DFT results

reaction SiH3CH3* → CH3* + SiH3* on Ni/Si-terminated NiSi(111) precovered with 5.2 CH3 per nm², 1.16 nm² cell by rev-vdW-DF2 (remark: the barrier may be too high, as the path starts above the reactants' lowest state; the layer rearranges into a higher form than its reference, and a lower one may exist) -> transition-state C–Si bond length for the bond being broken 2.27 Å, magnitude of the TS imaginary frequency with the slab atoms held fixed 195 cm-1, net QTAIM charge on the adsorbate in the transition state -0.30 e, zero-point vibrational energy correction to the forward reaction barrier -0.02 eV
monoclinic ZrO2 [P21/c], Ga on Zr's site, net spin 2 μB at charge +1 and 1 μB at charge 0, in a metastable form at charge 0 by HISS (remark: the same atoms are lower as another defect; the host also self-traps holes; such values missed their lab check) -> vertical hole photoionization energy of the defect in charge state +1 2.80 eV
near-interface hydrogen interstitial in SiO2/Si(001) model 2, 1.4 Å into the Si from interface 1, bonded to 2 Si at charge +1, bonded to 1 Si at charge -1 by HISS (remark: one site in one model; shallow levels aren't counted; includes a wider rearrangement of the stack) -> stable defect charge at EF − EV = 0, with EV that of Si 1 e, q at EF = E_CBM of Si -1 e
4H-SiC, P–Mg defect pair (P_C–Mg_Si), 4H polytype, charge 0, Cs but nearly C3v symmetry by RPBE at r2SCAN's lattice -> mean separation of the defect's magnesium atom from 2 neighbouring carbon atoms 2.043 Å